We ran r2SCAN+rVV10 on a substrate-free ZrO₂ film with a thickness of 6 cation layers, cut parallel to the (010) plane of the polar Pca21 crystal (polar axis c, at +1.5% biaxial strain, bare) (remark: not checked against measurements; it may have no barrier to the lower form; only metastable) and found that its mean cation Bader charge in cation layer 1 (counted from the surface, mean of both faces) is 2.58 e, its mean cation Bader charge in cation layer 2 (counted from the surface, mean of both faces) is 2.67 e and its mean cation Bader charge in cation layer 3 (counted from the surface, mean of both faces) is 2.68 e.

When a substrate-free Hf₀.₅Zr₀.₅O₂ film with a thickness of 6 cation layers, cut parallel to the (001) plane of the polar Pca21 crystal (polar axis c, Hf and Zr in alternate planes, with 1 × (O replaced by NH) on each face per 26 Å² cell, faces named by its polarization as cut) is calculated with r2SCAN+rVV10 (remark: not checked against measurements; the film left that phase as it relaxed, and what it became depends on the search), the mean cation Bader charge in cation layer 1 (counted from the polarization's positive face) is 2.55 e, the mean cation Bader charge in cation layer 2 (counted from the polarization's positive face) is 2.66 e, the mean cation Bader charge in cation layer 3 (counted from the polarization's positive face) is 2.66 e, the mean cation Bader charge in cation layer 4 (counted from the polarization's positive face) is 2.66 e, the mean cation Bader charge in cation layer 5 (counted from the polarization's positive face) is 2.66 e and the mean cation Bader charge in cation layer 6 (counted from the polarization's positive face) is 2.56 e.

When a substrate-free HfO₂ film with a thickness of 6 cation layers, cut parallel to the (010) plane of the polar Pca21 crystal (polar axis c, with 2 HF taken up on each face per 26 Å² cell) is calculated with r2SCAN+rVV10 (remark: not checked against measurements), the mean cation Bader charge in cation layer 1 (counted from the surface, mean of both faces) is 2.70 e, the mean cation Bader charge in cation layer 2 (counted from the surface, mean of both faces) is 2.66 e and the mean cation Bader charge in cation layer 3 (counted from the surface, mean of both faces) is 2.66 e.